Computed values

1. clean Si(100) p(2×2) with asymmetric dimers, etch step (*Si)2(*SiCl)SiCl → the surface without it + SiCl2(g) (SiCl2 leaving, with its neighbour's Cl; once the site has reacted with 1 Cl2), lateral cell area of 1.18 nm²: r2SCAN+rVV10 (remark: it's only for a move to another site; the saddle may be that of another motion) ZPE correction to E$_a$ -0.08 eV
2. amorphous SiO$_2$ with 4.1 OH groups per square nanometer, reaction O-Si(OEt)3* + H2O → O-Si(OH)(OEt)2* + EtOH (co-reactant's ligand exchange; following O-H* + Si(OEt)4 → O-Si(OEt)3* + EtOH; the grafted Si is bonded to one O of the surface), 1.45 nm² slab cell: r2SCAN+rVV10 (remark: one patch of a glass that a learned potential made) ZPE correction to the activation barrier, relative to the adsorbed state -0.06 eV, ZPE correction to the apparent activation barrier, measured from the separated reactants 0.03 eV, ZPE correction to the adsorption energy of the unreacted adsorbed state 0.09 eV, zero-point vibrational contribution to the energy of reaction, from isolated reactants to isolated products 0.05 eV